1. trigonal MoTiNbS6 (space group #156), biaxially strained by -2% in the (0001) plane: r2SCAN+D3(BJ) perpendicular strain ε_⊥ along the (0001) normal 0.757 %
2. AgInSeTe (space group R3m), -2.4% biaxial strain in the (0001) plane: DFT-r2SCAN perpendicular strain ε_⊥ along the (0001) normal 2.512 %
3. rhombohedral BiHfMg2O6 (space group #146), biaxially strained by +1.2% in the (0001) plane: DFT-r2SCAN perpendicular strain ε_⊥ along the (0001) normal -0.949 %
4. rhombohedral Al4InP4Sb (space group #160), biaxially strained by +2% in the (0001) plane: DFT-HSE06 perpendicular strain ε_⊥ along the (0001) normal -0.991 %
5. SrLaPt2P2 (space group P-3m1), -2% biaxial strain in the (0001) plane: DFT-r2SCAN perpendicular strain ε_⊥ along the (0001) normal 1.626 %
6. Pb3Si3N8 (space group P-6), +1.6% biaxial strain in the (0001) plane: DFT-HSE06 perpendicular strain ε_⊥ along the (0001) normal -0.381 %
7. rhombohedral ZnCo4Si3 (space group #146), biaxially strained by -1.6% in the (0001) plane: DFT-r2SCAN perpendicular strain ε_⊥ along the (0001) normal 1.171 %
8. trigonal Cu5NiRh4 (space group #156), biaxially strained by +1% in the (0001) plane: DFT-PBEsol perpendicular strain ε_⊥ along the (0001) normal -0.747 %
9. trigonal InBP2 (space group #156), biaxially strained by +1.5% in the (0001) plane: DFT-r2SCAN perpendicular strain ε_⊥ along the (0001) normal -0.449 %
10. BiSb3S3 (space group R-3m), +1% biaxial strain in the (0001) plane: r2SCAN+D3(BJ) perpendicular strain ε_⊥ along the (0001) normal -1.527 %
11. trigonal Sn6Ge5Si (space group #156), biaxially strained by -1.6% in the (0001) plane: DFT-r2SCAN perpendicular strain ε_⊥ along the (0001) normal 0.757 %
12. rhombohedral CrCsTe2 (space group #160), biaxially strained by +0.5% in the (0001) plane: DFT-PBEsol perpendicular strain ε_⊥ along the (0001) normal -0.319 %
13. rhombohedral GaIn3Se4 (space group #160), biaxially strained by -1% in the (0001) plane: HSE06+D3 perpendicular strain ε_⊥ along the (0001) normal 2.121 %
14. rhombohedral GeAs2Te4 (space group #166), biaxially strained by +0.5% in the (0001) plane: r2SCAN+rVV10 perpendicular strain ε_⊥ along the (0001) normal -0.586 %
15. NbMo6 (space group R-3m), +1.2% biaxial strain in the (0001) plane: DFT-r2SCAN perpendicular strain ε_⊥ along the (0001) normal -1.138 %
16. ScGe2SbTe5 (space group P3m1), -2% biaxial strain in the (0001) plane: r2SCAN+rVV10 perpendicular strain ε_⊥ along the (0001) normal 1.481 %
17. hexagonal AuYO2 (space group #194), biaxially strained by -0.5% in the (0001) plane: DFT-PBEsol perpendicular strain ε_⊥ along the (0001) normal 0.349 %
18. trigonal W2TiCr2N5 (space group #156), biaxially strained by +1% in the (0001) plane: DFT-PBEsol perpendicular strain ε_⊥ along the (0001) normal -0.345 %
19. rhombohedral ZrMnO3 (space group #161), biaxially strained by +0.75% in the (0001) plane: DFT-r2SCAN perpendicular strain ε_⊥ along the (0001) normal -0.753 %
20. rhombohedral AlLuB2O6 (space group #148), biaxially strained by +1.6% in the (0001) plane: DFT-HSE06 perpendicular strain ε_⊥ along the (0001) normal -1.397 %
21. hexagonal InPt2 (space group #194), biaxially strained by -2% in the (0001) plane: DFT-r2SCAN perpendicular strain ε_⊥ along the (0001) normal 1.537 %
22. rhombohedral Co9Zr2Hf (space group #166), biaxially strained by +2% in the (0001) plane: DFT-r2SCAN perpendicular strain ε_⊥ along the (0001) normal -1.416 %
23. trigonal SnY3Mg2 (space group #164), biaxially strained by +2.4% in the (0001) plane: DFT-r2SCAN perpendicular strain ε_⊥ along the (0001) normal -0.617 %
24. hexagonal OsO2F4 (space group #169), biaxially strained by +1% in the (0001) plane: r2SCAN+D3(BJ) perpendicular strain ε_⊥ along the (0001) normal -0.315 %
25. CoNi3GeSi3 (space group R3), -1.5% biaxial strain in the (0001) plane: DFT-r2SCAN perpendicular strain ε_⊥ along the (0001) normal 1.492 %
26. rhombohedral Sn3Te4 (space group #166), biaxially strained by -0.75% in the (0001) plane: r2SCAN+rVV10 perpendicular strain ε_⊥ along the (0001) normal 0.759 %
27. rhombohedral Ga (space group #166), biaxially strained by -0.75% in the (0001) plane: DFT-r2SCAN perpendicular strain ε_⊥ along the (0001) normal 0.310 %
28. NbMo3Se6Te2 (space group P3m1), +1.6% biaxial strain in the (0001) plane: r2SCAN+D3(BJ) perpendicular strain ε_⊥ along the (0001) normal -0.719 %
29. trigonal GeIn4STe6 (space group #164), biaxially strained by -2% in the (0001) plane: r2SCAN+rVV10 perpendicular strain ε_⊥ along the (0001) normal 1.930 %
30. rhombohedral FeRu2LaO6 (space group #146), biaxially strained by +1.2% in the (0001) plane: DFT-r2SCAN perpendicular strain ε_⊥ along the (0001) normal -1.866 %
31. rhombohedral TaTi2MgO6 (space group #146), biaxially strained by +0.8% in the (0001) plane: DFT-r2SCAN perpendicular strain ε_⊥ along the (0001) normal -0.872 %
32. Bi3Se4 (space group R-3m), -1% biaxial strain in the (0001) plane: r2SCAN+D3(BJ) perpendicular strain ε_⊥ along the (0001) normal 1.555 %